According to G₀W₀@HSE06, tetragonal CaSnSe2 (space group I41/amd, No. 141) (start: HSE06) has a lowest direct QP gap from one-shot GW starting from HSE06 of 1.22 eV and a G0W0 offset of the lowest direct gap above the band gap (HSE06 starting point) of 0.03 eV. At the G₀W₀@HSE06 level, orthorhombic ordered Ge0.75Si0.25O2 (space group Cmmm, No. 65) (start: HSE06) shows a lowest direct QP gap from one-shot GW starting from HSE06 of 5.76 eV and a G0W0 offset of the lowest direct gap above the band gap (HSE06 starting point) of 0.00 eV. According to G₀W₀@HSE06, Rb4V2O7 (space group C2/m) (start: HSE06) has a lowest direct QP gap from one-shot GW starting from HSE06 of 6.71 eV and a G0W0 offset of the lowest direct gap above the band gap (HSE06 starting point) of 0.06 eV. According to G₀W₀@HSE06, rhombohedral AgBe2AlO4 (space group R-3m, No. 166) (start: HSE06) has a lowest direct QP gap from one-shot GW starting from HSE06 of 4.47 eV and a G0W0 offset of the lowest direct gap above the band gap (HSE06 starting point) of 0.39 eV.